PBEsol run on Ta3Ba4LiO12 (space group Im-3m, #229), neutral oxygen vacancy (5-fold site), 40 atoms per supercell, pure elements as reference finished: formation energy = 5.9 eV